Within DFT (r2SCAN), monoclinic NiSc₂Ge₃ (space group Cm, monoclinic) is found to have a states at the Fermi level per eV per atom of its element (Sc 3d) of 0.92, a states at the Fermi level per eV per atom of its element (Ni 3d) of 0.53, a states at the Fermi level per eV per atom of its element (Ge 4s) of 0.046 and a states at the Fermi level per eV per atom of its element (Ge 4p) of 0.31.

Within DFT (r2SCAN), orthorhombic In₄CuBa (space group Cmcm, orthorhombic) is found to have an electrons per atom (filled shells, In 5p) of 2.2 and a band centre from the Fermi level (filled shells, In 5p) of -2.76 eV.

Within DFT (r2SCAN), orthorhombic CoMgY (space group Cmcm, orthorhombic) is found to have a states at the Fermi level per eV per atom of its element (Y 4d) of 0.52 and a states at the Fermi level per eV per atom of its element (Co 3d) of 0.26.

hexagonal AgBa₂LiP₂ (space group P-6m2, hexagonal) was studied in hybrid DFT (HSE06), where its calculated least direct gap equals 1.39 eV and its calculated band gap with spin-orbit coupling equals 1.12 eV.

SrCoPuO6 (space group P-31c) was studied in r2SCAN+U, where its magnetisation equals 0.093 T.

Bi2InGaO6 (space group P21/c) was studied in DFT (r2SCAN), where its elastic constant (C46) equals -2.1 GPa.

Within DFT (r2SCAN), rhombohedral In₂MgBa (space group R-3m, rhombohedral) is found to have a width of hyperbolic range of 0.00 eV and a mean interband ε2 from 800 to 2500 nm of 31.

Within DFT (r2SCAN), tetragonal ZnPt₄Ca₂Sb₃ (space group P-4m2, tetragonal) is found to have a wavelength (dip in reflectance) of 420 nm and a reflectance (dip in reflectance) of 36 %.